Calculated properties

When W54N36O10 as a non-crystalline solid (quenched from the melt) is calculated with PBEsol (remark: a learned potential made the glass), the density (ρ) is 14.1 g/cc.
When Zn migration by the vacancy mechanism in MoP (P-6m2) (on P's site, paired with a vacancy of P) is calculated with PBEsol on r2SCAN geometries (remark: not checked against measurements; activation energies built on it missed their lab check), the Em in the (001) plane is 1.93 eV, the upper-bound activation energy for migration in three dimensions is 4.75 eV and the maximum saddle-point energy of the dopant-moving jumps, with the lowest dopant–vacancy pair as zero is 1.37 eV.
We ran r2SCAN+rVV10 on vacancy-compensated Er-doped Pca2₁ Hf0.5Zr0.5O2, Er on 6.25% of cation sites and vacancies on 1.56% of O sites ((001) thin film, 0% epitaxial strain, one Hf15Zr15Er2O63 SQS supercell, lowest unconstrained path found for ferroelectric switching of 32 f.u.) (remark: not checked against measurements; the path passes a structure below both polar states) and found that its ferroelectric switching barrier is 33.8 meV per formula unit.
We ran r2SCAN-D4//ωB97X-D3(BJ) on the gas-phase protolysis TaH(NH2)2Cp2 + NH3 → Ta(NH2)3Cp2 + H2 (remark: the same calculation in ωB97M-V missed its lab check on activation energies) and found that its activation enthalpy ΔH‡ at 298 K for the singlet pathway from isolated reactants is 71.2 kJ/mol.
We ran rev-vdW-DF2 on Rh in place of one Si atom 5.0 Å below the Si/Ti-terminated TiSi(210) surface (axes b < c < a) and found that its Rh height above the topmost atoms of the clean surface is -4.85 angstrom, its Rh off-centering distance is 0.14 angstrom, its nearest-neighbor Rh–Si distance is 2.40 angstrom, its nearest-neighbor Rh–Ti distance is 2.54 angstrom, its q_Bader(Rh) is -1.64 e and its maximum host-atom displacement Δr_max is 0.12 angstrom.
We ran HSE06 on the aluminum–vacancy complex (Al_Mg–V_Mg) in rocksalt magnesia (charge +1, spin 1, about C2v symmetry, nucleus: O with 5 Mg at 2.02 to 2.06 Å, 3.05 Å from the atom with the most spin, mean of 2 alike) and found that its principal component of A(¹⁷O) with the smallest absolute value is 1.87 MHz, its ¹⁷O HFC principal value Aii (second largest in magnitude) is -3.15 MHz, its ¹⁷O principal hyperfine coupling constant (largest in magnitude) is -8.51 MHz and its core correction A1c to the ¹⁷O Fermi-contact hyperfine coupling is 4.14 MHz.
We ran PBEsol on the band of the bend of CH bonded to two C and Ru (mixed with the C-C stretch of CH bonded to two C and Ru; the 4th highest in wavenumber of 6 such; 2 modes per cell) at the reacting site after the step O-H* + RuCpEt(CO)2 → O-Ru(C5H5)(CO)2* + C2H6 on α-cristobalite SiO2(101) with 4.9 single silanols per nm² (1.6 nm² cell) (remark: not checked against measurements; the product may have lower forms) and found that its absolute IR intensity A per cell (E-field perpendicular to the surface) is 13 km/mol.
We ran transition-state theory on RPBE with r2SCAN+rVV10's prefactor on a single Ta atom adsorbed on Ir(111) at a biaxial strain of −3% (remark: not checked against measurements) and found that its hop frequency per pathway in the easiest direction at 25 °C is 22000 s⁻¹, its hop frequency per pathway in the easiest direction at 100 °C is 930000 s⁻¹, its hop frequency per pathway in the easiest direction at 250 °C is 6.5e+07 s⁻¹ and its hop frequency per pathway in the easiest direction at 400 °C is 6.9e+08 s⁻¹.
We ran ωB97M-V/C-PCM//B3LYP-D4 on the aqueous cleavage of the Si-P bond of SiF3-PH2 (a cluster model of phosphorus-doped silicon) by OH⁻ (3 further explicit waters, etchant at 1 mol/L, associative path) (remark: this method missed its lab check) and found that its ΔG(separated reactants → reactant complex) at 25 °C is 39.1 kJ/mol, its free energy of intermediate 1 (adduct) at 25 °C with respect to the separated reactants is -80.7 kJ/mol, its ΔG(isolated reactants → transition state 2) for cleavage of the Si–P bond at 25 °C is -27.9 kJ/mol, its free energy of intermediate 2, with the bond cleaved and a new group on the centre, relative to the isolated reactants at 25 °C is -40.9 kJ/mol and its G(product complex) − G(separated reactants) at 25 °C is -164.4 kJ/mol.
We ran harmonic transition-state theory on r2SCAN+rVV10//rev-vdW-DF2 on the reaction Ti(N(CH3)2)3(Cp)* → Ti(cyclo[CCHCHCHCH])(N(CH3)2)3* + H* on Si-terminated C54-TiSi2(111) precovered with 2.8 (Cp) per nm² (slab cell with a surface area of 1.82 nm²) (remark: the same calculation in rev-vdW-DF2 missed its lab check on clean surfaces' barriers; may be too fast, as any rise to the separated fragments isn't counted) and found that its log10 of the forward rate constant in s⁻¹ at 200 °C is -7.9, its log10 of the forward rate constant in s⁻¹ at 300 °C is -4.7, its log10 of the forward rate constant in s⁻¹ at 400 °C is -2.5 and its log₁₀ of the reaction probability per gas-surface collision at 300 °C, without blocking by the layer is -16.6.
We ran HSE06 on r2SCAN geometries on a Ga atom (bonded to 4 O; 3.55 Å from the defect) at an O vacancy with one H 6.0 Å away (charge -1; as H on metal; the missing O was bonded to 1 In and 2 Ga; the metals nearest to the vacant site are In at 2.0 Å, Zn at 2.3 Å, Ga at 2.5 Å, Ga at 3.0 Å and In at 3.1 Å) in a-InGaZnO (In:Ga:Zn = 2:3:1) (remark: such values missed their lab check; a learned potential made the glass; it may ionize in a larger cell; metals trap two of the electrons, and in HSE06 such forms are almost never as stable as charge +1) and found that its ⁷¹Ga quadrupolar coupling constant C_Q is 8.8 MHz.
When an In atom (bonded to 5 O at 2.05 to 2.54 Å) in a-InGaZnO (In:Ga:Zn = 1:2:1) (defect-free, melt-quenched sample 7) is calculated with r2SCAN with semicore states (remark: such values missed their lab check, which had only other elements; a learned potential made the glass), the ¹¹⁵In nuclear quadrupole coupling constant (C_Q) is -366 MHz.